| Compound | Space group | System | Method | Remark | Result |
|---|---|---|---|---|---|
| Ga2SSeTe | Cm | - | MS1 | - | electron effective mass 0.22 electron masses |
| Cs2CuBrCl6 (1 0 0) surface | I4/mmm | film 15.0 angstroms in thickness | PET-OMAD-S (machine-learned potential) | - | surface energy 0.09 J/m² |
| Ag-Zn-Ga compound Ag2Zn8Ga | C2/m | - | r2SCAN+rVV10 | - | formation energy 0.03 eV per atom |
| CaCrO3 | - | (001) film, about 8 Å thick | HSE06 hybrid DFT | not the ground state; doubtful | electron affinity 5.67 eV |
| strontium calcium bismuth sulfide Sr2Ca2Bi2S | I4/mmm | (1 0 0)-oriented surface, film 7.8 angstroms in thickness | DFT (PBEsol) | - | work function 3.19 eV |
| Ga7P4Sb3 | Cm | - | r2SCAN meta-GGA | - | lattice constant a 7.039 Å; lattice constant b 4.064 Å; lattice constant c 23.40 Å |
| FeCoPt | P-6m2 | - | DFT (PBEsol) | - | lowest optical phonon at the zone centre (negative if imaginary) 90.44 cm⁻¹ |
| Ta-Au compound Ta8Au | I4/mmm | (0 0 1)-oriented surface, film 3.4 angstroms in thickness | HSE06 hybrid DFT | - | density of states within about 0.2 eV of the Fermi level 0.829 states/eV per atom |
| SiSn (0 0 1) surface | P4_322 | slab thickness 4.5 Å, H-passivated | DFT (PBEsol) | - | ionization energy 5.49 eV |
| La2PtGa | P21/m | (010) surface, 13.0 Å film | DFT (PBEsol) | - | work function 3.16 eV |
| Rb2SiF6 (1 1 0) surface | Fm-3m | film 5.9 angstroms in thickness | optB88-vdW | - | ionization energy 8.06 eV |
| Au-Ag-Zn compound Au8AgZn5 | I-4 | Mg_Zn (site 1 of 2), 1 in every 10 substituted | mTASK | - | density of states within about 0.4 eV of the Fermi level 0.245 states/eV per atom |
| anti-CdI2-type Ti2O | - | - | PBEsol+DMFT | - | largest lasting moment of a d shell in the paramagnet 0.071 μB; largest instantaneous moment of a d shell 1.575 μB |
| Zr3PdNiCuAl3 | P-6 | neutral Zr interstitial, 27-atom cell | r2SCAN meta-GGA | - | largest shift of a host atom 1.187 Å |
| cesium sodium zinc sulfide CsNaZnS2 | C2/c | (1 0 0)-oriented surface, film 10.0 angstroms in thickness | r2SCAN meta-GGA | - | calculated band gap 2.07 eV |
| strontium aluminum indium oxide Sr6AlInO2 | Fm-3m | - | DFT (PBEsol) | - | density of states within about 0.4 eV of the Fermi level 0.693 states/eV per atom; shear modulus (Hill average) 21.44 GPa; Young's modulus (Hill average) 55.12 GPa; highest zone-centre vibration of the computed cell 297.3 cm⁻¹; energy of mixing from Sr3InO and Sr3AlO in the Pm-3m structure 0.360 meV/atom; Poisson's ratio (Hill average) 0.285 |
| indium gallium antimonide In4Ga3Sb7 | Imm2 | V_Ga[0] (site 3 of 3), 28-atom supercell | HSE06 hybrid DFT | - | calculated gap between filled and empty levels 0.000 eV |
| vanadium nickel telluride VNi2Te3 | P2_1/m | two-dimensional crystal, 1-layer | SOGGA | - | density of states within about 0.2 eV of the Fermi level 0.640 states/eV per atom |
| indium niobium oxide InNbO3 | - | In_Nb[0] in a sheet, 30-atom supercell | HISS | - | calculated widest gap near the Fermi level 1.755 eV; calculated gap between filled and empty levels 0.111 eV; net spin moment of the cell 2 μB |
| Y2HfRh2 | P4/mbm | - | r2SCAN meta-GGA | - | volume 21.6 Å³ per atom |
| MgZn2S3 | Imm2 | (010) surface, 11.6 Å film | WC | doubtful: it includes the strain energy of another functional's geometry | surface energy 0.50 J/m² |
| Ni2Ge | P63/mmc | Sc substituting for Ge, 1 in 12 | BEEF-vdW | - | density of states within about 0.4 eV of the Fermi level 0.605 states/eV per atom |
| trigonal Na3InCl6 | P-31c | (0001) surface, 12.4 Å film | r2SCAN meta-GGA | - | ionization energy 8.69 eV |
| calcium iridium zinc germanide Ca2Ir4ZnGe3 | P-4m2 | V_Ir[0] (site 3 of 3), vs. pure elements, 30 atoms/cell | r2SCAN+SOC | doubtful: it includes the strain energy of another functional's geometry | formation energy 0.85 eV |
| potassium lithium mercury fluoride KLiHgF6 | P312 | He_i[0], 27-atom supercell | r2SCAN meta-GGA | doubtful: the average over energy may be far from the value at the Fermi level itself, and can even change the other way | density of states within about 0.4 eV of the Fermi level 0.589 states/eV per atom |
| magnesium lanthanum nickel arsenide MgLaNi2As2 | P-3m1 | - | DFT (PBEsol) | without LO-TO splitting | highest zone-center phonon 287 cm⁻¹ |
| In3GaP2Sb2 | R3m | neutral Ga-on-In antisite (next to 4 P), 32-atom cell | r2SCAN meta-GGA | - | density of states within about 0.4 eV of the Fermi level 0.038 states/eV per atom |
| barium palladium phosphide BaPd8P2 | C2/m | (0 0 1)-oriented surface, film 15.0 angstroms in thickness | DFT (PBEsol) | - | density of states within about 0.2 eV of the Fermi level 0.363 states/eV per atom |
| La2OSeF2 | R-3m | Bi_Se, doped with 16.7% bismuth | r2SCAN+rVV10 | - | net spin moment of the cell 1 μB; largest spin moment on one atom 0.490 μB |
| Ti-Cu-Ag compound TiCu3Ag5 | Imm2 | - | PET-OMat-S (machine-learned potential) | - | volume 15.8 Å³ per atom |
| hafnium zirconium nitride Hf6Zr2N | Fm-3m | Pb_Hf, 1 in every 24 substituted | r2SCAN meta-GGA | - | lattice constant a 9.035 Å; mean distance from the doped site to its nearest neighbour 2.835 Å; change in volume per atom 0.815 % |
| Sr-Rh-Ga compound SrRhGa | P4/nmm | - | DFT-LDA | doubtful: it includes the strain energy of another functional's geometry | formation energy -0.66 eV per atom |